W2ZnS4 (Fd-3m) by PET-MAD-S 1.6 (machine-learned potential) -> GH 30.34 GPa, Hill-averaged Young's modulus 84.45 GPa, elastic stiffness constant C11 175.7 GPa, elastic stiffness constant C12 106.7 GPa, elastic stiffness constant C44 27.85 GPa, VRH Poisson's ratio 0.392
In4Ga3AlAs8 (P-4m2) by DFT (PBEsol) -> GH 31.94 GPa, Hill-averaged Young's modulus 81.57 GPa, elastic stiffness constant C11 108.8 GPa, elastic stiffness constant C12 28.02 GPa, elastic stiffness constant C13 46.34 GPa, elastic stiffness constant C33 89.58 GPa
Ag2Pd3Sn2 (R3m) by PET-OMAD-S (machine-learned potential) -> GH 22.88 GPa, Hill-averaged Young's modulus 64.48 GPa, elastic stiffness constant C11 163.0 GPa, elastic stiffness constant C12 119.6 GPa, elastic stiffness constant C13 85.97 GPa, elastic stiffness constant C33 158.7 GPa
NaBa2TlI6 (R3) by DFT (PBEsol) -> GH 2.97 GPa, Hill-averaged Young's modulus 8.30 GPa, elastic stiffness constant C11 18.75 GPa, elastic stiffness constant C12 13.54 GPa, elastic stiffness constant C13 11.72 GPa
Na2InGaSe4 (I-42m) by PET-MAD-S 1.6 (machine-learned potential) -> GH 7.72 GPa, Hill-averaged Young's modulus 21.54 GPa, elastic stiffness constant C11 42.46 GPa, elastic stiffness constant C12 36.91 GPa, elastic stiffness constant C13 23.96 GPa, elastic stiffness constant C33 55.90 GPa
TiMoRu6 (P4/mmm) by PET-OMAD-S (machine-learned potential) -> GH 119.5 GPa, Hill-averaged Young's modulus 312.8 GPa, elastic stiffness constant C11 383.6 GPa, elastic stiffness constant C12 218.5 GPa, elastic stiffness constant C13 218.5 GPa, elastic stiffness constant C33 371.7 GPa
Pb4GeSn3 (Amm2) by MACE-MPA-0 (machine-learned potential) -> GH 6.35 GPa, Hill-averaged Young's modulus 17.78 GPa, VRH Poisson's ratio 0.400, polycrystalline longitudinal sound velocity 2.338 km s⁻¹, vt (polycrystal) 0.954 km s⁻¹, Debye characteristic temperature from elastic data 96.12 K
BaMg2H6 (P4/mmm) by DFT (PBEsol) -> GH 23.09 GPa, Hill-averaged Young's modulus 58.35 GPa, elastic stiffness constant C11 77.03 GPa, elastic stiffness constant C12 11.99 GPa, elastic stiffness constant C13 28.83 GPa
ZnAc2O4 (I4/mmm) by MACE-MPA-0 (machine-learned potential) -> GH 57.32 GPa, Hill-averaged Young's modulus 149.5 GPa, elastic stiffness constant C11 208.8 GPa, elastic stiffness constant C12 75.90 GPa, elastic stiffness constant C13 89.79 GPa, elastic stiffness constant C33 214.2 GPa
K2Cu2SSe (Amm2) by MACE-MPA-0+D3(BJ) (machine-learned potential) -> GH 8.70 GPa, Hill-averaged Young's modulus 23.06 GPa, VRH Poisson's ratio 0.326, polycrystalline longitudinal sound velocity 3.239 km s⁻¹, vt (polycrystal) 1.647 km s⁻¹, Debye characteristic temperature from elastic data 182.5 K
Rb2KPdCl6 (I4/m) by PET-MAD-S 1.6 (machine-learned potential) -> GH 7.30 GPa, Hill-averaged Young's modulus 19.68 GPa, elastic stiffness constant C11 30.94 GPa, elastic stiffness constant C12 16.95 GPa, elastic stiffness constant C13 14.32 GPa, elastic stiffness constant C33 41.07 GPa
YCuIn3 (I4mm) by PET-MAD-S 1.6 (machine-learned potential) -> GH 26.28 GPa, Hill-averaged Young's modulus 70.28 GPa, elastic stiffness constant C11 108.7 GPa, elastic stiffness constant C12 40.46 GPa, elastic stiffness constant C13 61.21 GPa, elastic stiffness constant C33 105.7 GPa